amorphous Zn60Ge20Sn20 oxide by r2SCAN+rVV10 (remark: a learned potential made the glass) → material density 5.591 g/cm^3, Young's modulus (Y) 98.3 GPa, mean cationic coordination number ⟨CN⟩ 4.64, mean bond length 1.973 Å, ΔE_form -1.66 eV/atom
amorphous Sn55In23Zn13Hf9 oxide by r2SCAN+rVV10 (remark: a learned potential made the glass) → material density 6.736 g/cm^3, Young's modulus (Y) 114 GPa, mean cationic coordination number ⟨CN⟩ 5.66, mean bond length 2.085 Å, ΔE_form -1.92 eV/atom
amorphous Co0.65Si0.1B0.25 by r2SCAN (remark: a learned potential made the glass) → material density 7.699 g/cm^3, mean coordination number ⟨r⟩ 11.9, mean bond length 2.363 Å, ΔE_form -0.0758 eV/atom
amorphous Hf63Y23Al14 oxynitride with 41% N by r2SCAN+rVV10 (remark: a learned potential made the glass) → material density 7.923 g/cm^3, Young's modulus (Y) 138 GPa, mean cationic coordination number ⟨CN⟩ 5.58, mean bond length 2.142 Å, ΔE_form -2.81 eV/atom
amorphous Sn0.33Zn0.3Zr0.23Ga0.14O1.63 by r2SCAN+rVV10 (remark: a learned potential made the glass) → material density 5.898 g/cm^3, Young's modulus (Y) 119 GPa, mean cationic coordination number ⟨CN⟩ 5.35, mean bond length 2.044 Å, ΔE_form -2.23 eV/atom
amorphous lanthanum silicon oxynitride (Si/(La+Si) = 0.5, N/(N+O) = 0.46) by r2SCAN+rVV10 (remark: a learned potential made the glass) → material density 4.940 g/cm^3, Young's modulus (Y) 99.2 GPa, mean cationic coordination number ⟨CN⟩ 5.47, mean bond length 2.245 Å, ΔE_form -2.49 eV/atom
amorphous Zn0.46In0.31Si0.14Al0.09O1.34 by r2SCAN+rVV10 (remark: a learned potential made the glass) → material density 5.252 g/cm^3, Young's modulus (Y) 90.2 GPa, mean cationic coordination number ⟨CN⟩ 4.59, mean bond length 1.988 Å, ΔE_form -2.03 eV/atom
amorphous Si83Al17 oxynitride with 83% N by r2SCAN+rVV10 (remark: a learned potential made the glass) → material density 2.984 g/cm^3, Young's modulus (Y) 225 GPa, mean cationic coordination number ⟨CN⟩ 4.06, mean bond length 1.757 Å, ΔE_form -1.39 eV/atom
amorphous Fe–Co–B (50 at.% Fe, 40 at.% Co and 10 at.% B) by r2SCAN (remark: a learned potential made the glass) → material density 7.961 g/cm^3, mean coordination number ⟨r⟩ 12.6, mean bond length 2.504 Å, ΔE_form 0.0471 eV/atom
amorphous Co68Si20B12 by r2SCAN (remark: a learned potential made the glass) → material density 7.632 g/cm^3, mean coordination number ⟨r⟩ 12.2, mean bond length 2.440 Å, ΔE_form -0.113 eV/atom
amorphous W0.57Ta0.43 by r2SCAN (remark: a learned potential made the glass) → material density 17.41 g/cm^3, mean coordination number ⟨r⟩ 12.8, mean bond length 2.940 Å, ΔE_form 0.281 eV/atom
amorphous Si0.65Mg0.28La0.07O1.69 by r2SCAN+rVV10 (remark: a learned potential made the glass) → material density 2.847 g/cm^3, Young's modulus (Y) 75.2 GPa, mean cationic coordination number ⟨CN⟩ 4.39, mean bond length 1.835 Å, ΔE_form -3.03 eV/atom
amorphous Sb37Ge25Se38 by r2SCAN+rVV10 (remark: a learned potential made the glass) → material density 5.347 g/cm^3, Young's modulus (Y) 30.9 GPa, mean coordination number ⟨r⟩ 2.97, mean bond length 2.635 Å, ΔE_form -0.0548 eV/atom
amorphous B0.44Ge0.36Si0.2O1.78 by r2SCAN+rVV10 (remark: a learned potential made the glass) → material density 2.682 g/cm^3, Young's modulus (Y) 37.0 GPa, mean cationic coordination number ⟨CN⟩ 3.57, mean bond length 1.579 Å, ΔE_form -2.29 eV/atom
amorphous Ta40Nb30Ti23Zr7 oxide by r2SCAN+rVV10 (remark: a learned potential made the glass) → material density 5.746 g/cm^3, Young's modulus (Y) 94.8 GPa, mean cationic coordination number ⟨CN⟩ 5.75, mean bond length 1.971 Å, ΔE_form -3.06 eV/atom
amorphous Al0.69Si0.31O1.66 by r2SCAN+rVV10 (remark: a learned potential made the glass) → material density 2.896 g/cm^3, Young's modulus (Y) 115 GPa, mean cationic coordination number ⟨CN⟩ 4.38, mean bond length 1.756 Å, ΔE_form -3.10 eV/atom
amorphous Hf63Zr37 oxynitride with 30% N by r2SCAN+rVV10 (remark: a learned potential made the glass) → material density 8.172 g/cm^3, Young's modulus (Y) 151 GPa, mean cationic coordination number ⟨CN⟩ 6.14, mean bond length 2.137 Å, ΔE_form -3.05 eV/atom
amorphous In0.12As0.29Se0.59 by r2SCAN+rVV10 (remark: a learned potential made the glass) → material density 4.794 g/cm^3, Young's modulus (Y) 21.1 GPa, mean coordination number ⟨r⟩ 2.80, mean bond length 2.535 Å, ΔE_form -0.193 eV/atom
amorphous Fe84B10Si6 by r2SCAN (remark: a learned potential made the glass) → material density 7.275 g/cm^3, mean coordination number ⟨r⟩ 12.3, mean bond length 2.524 Å, ΔE_form 0.0327 eV/atom
amorphous Co0.66Hf0.16B0.18 by r2SCAN (remark: a learned potential made the glass) → material density 10.14 g/cm^3, mean coordination number ⟨r⟩ 12.0, mean bond length 2.516 Å, ΔE_form -0.125 eV/atom
amorphous Sb5Se82S13 by r2SCAN+rVV10 (remark: a learned potential made the glass) → material density 4.036 g/cm^3, Young's modulus (Y) 11.6 GPa, mean coordination number ⟨r⟩ 2.06, mean bond length 2.361 Å, ΔE_form 0.0731 eV/atom
amorphous silicon aluminum boron oxynitride (Al/(Si+Al+B) = 0.22, B/(Si+Al+B) = 0.14, N/(N+O) = 0.05) by r2SCAN+rVV10 (remark: a learned potential made the glass) → material density 2.282 g/cm^3, Young's modulus (Y) 69.6 GPa, mean cationic coordination number ⟨CN⟩ 3.86, mean bond length 1.631 Å, ΔE_form -2.82 eV/atom
amorphous In0.71Mg0.29O1.35 by r2SCAN+rVV10 (remark: a learned potential made the glass) → material density 6.040 g/cm^3, Young's modulus (Y) 117 GPa, mean cationic coordination number ⟨CN⟩ 5.34, mean bond length 2.123 Å, ΔE_form -2.04 eV/atom
amorphous lanthanum silicon hafnium oxynitride (Si/(La+Si+Hf) = 0.38, Hf/(La+Si+Hf) = 0.15, N/(N+O) = 0.09) by r2SCAN+rVV10 (remark: a learned potential made the glass) → material density 5.561 g/cm^3, Young's modulus (Y) 88.7 GPa, mean cationic coordination number ⟨CN⟩ 5.82, mean bond length 2.231 Å, ΔE_form -3.32 eV/atom
amorphous Si24Te45S23Se8 by r2SCAN+rVV10 (remark: a learned potential made the glass) → material density 3.946 g/cm^3, Young's modulus (Y) 15.2 GPa, mean coordination number ⟨r⟩ 2.50, mean bond length 2.417 Å, ΔE_form -0.231 eV/atom
amorphous Si0.61Al0.3P0.09O1.9 by r2SCAN+rVV10 (remark: a learned potential made the glass) → material density 2.490 g/cm^3, Young's modulus (Y) 88.0 GPa, mean cationic coordination number ⟨CN⟩ 4.09, mean bond length 1.657 Å, ΔE_form -2.96 eV/atom
amorphous Sn80In14Zr6 oxide by r2SCAN+rVV10 (remark: a learned potential made the glass) → material density 6.553 g/cm^3, Young's modulus (Y) 134 GPa, mean cationic coordination number ⟨CN⟩ 5.94, mean bond length 2.091 Å, ΔE_form -1.86 eV/atom
amorphous Nb0.59Zr0.41O2.29 by r2SCAN+rVV10 (remark: a learned potential made the glass) → material density 4.814 g/cm^3, Young's modulus (Y) 96.1 GPa, mean cationic coordination number ⟨CN⟩ 6.01, mean bond length 2.041 Å, ΔE_form -3.15 eV/atom
amorphous Al0.66Hf0.25Mg0.09O1.58 by r2SCAN+rVV10 (remark: a learned potential made the glass) → material density 5.109 g/cm^3, Young's modulus (Y) 148 GPa, mean cationic coordination number ⟨CN⟩ 5.03, mean bond length 1.917 Å, ΔE_form -3.33 eV/atom
amorphous silicon aluminum oxynitride (Al/(Si+Al) = 0.37, N/(N+O) = 0.21) by a learned potential → mass density ρm 2.625 g/cm^3, number density (ρN) 78.42 atoms/nm³, mean cationic coordination number 4.094
amorphous Hf0.55Sc0.45O1.78 by r2SCAN+rVV10 (remark: a learned potential made the glass) → material density 7.289 g/cm^3, Young's modulus (Y) 156 GPa, mean cationic coordination number ⟨CN⟩ 6.23, mean bond length 2.110 Å, ΔE_form -3.77 eV/atom
amorphous Hf0.44Zr0.4Y0.16O1.92 by r2SCAN+rVV10 (remark: a learned potential made the glass) → material density 7.243 g/cm^3, Young's modulus (Y) 147 GPa, mean cationic coordination number ⟨CN⟩ 6.51, mean bond length 2.151 Å, ΔE_form -3.73 eV/atom